- monoclinic ZrO2 (P21/c), Mg on Zr's site next to N on O's site, charge +2, spin 1/2, on the O site with 3 Zr at a mean 2.09 Å, about C1 symmetry, nucleus: Zr with 7 O at 2.09 to 2.28 Å, 3.31 Å from the atom with the most spin: PBEsol on HSE06 geometries (remark: the isotropic part lacks core polarization) ⁹¹Zr anisotropic hyperfine coupling constant b (A∥ = a + 2b) -3.22 MHz
- ordered Hf0.5Zr0.5O2 (Pc), pair made of a Mg substitutional on Hf and a N substitutional on O, polar orthorhombic phase, Hf and Zr in alternate (001) planes, charge +2, spin 1/2, on the O site with 2 Hf and 1 Zr at a mean 2.11 Å, about C1 symmetry, nucleus: Zr with 7 O at 2.09 to 2.29 Å, 3.02 Å from the atom with the most spin: DD-PBE0 on HSE06 geometries (remark: the isotropic part lacks core polarization) ⁹¹Zr anisotropic hyperfine coupling constant b (A∥ = a + 2b) -3.40 MHz